First-principles data

Zn2GaMg (#51), -1% strain applied along the [001] axis by HSE12s+SOC → density of states within about 0.2 eV of the Fermi energy 0.271 states/eV per atom
palladosilicide (Pd2Si), -1.5% strain applied along the [11-20] axis by DFT-LDA → theoretical band gap 0.0 eV; vs experimental value: unstrained Pd2Si (P-62m): band gap = 0 eV (a metal, no gap)
Fr4Mg2Se3S (#8) by DFT (PBEsol) → atomic volume 37 Å3/atom
YLuCl2Br4 (#5), under biaxial strain of -0.75% in the (001) plane by HSE06+D3 → maximum distance from Y to its first-shell neighbors 2.791 Å, strain perpendicular to the (001) plane 0.255 %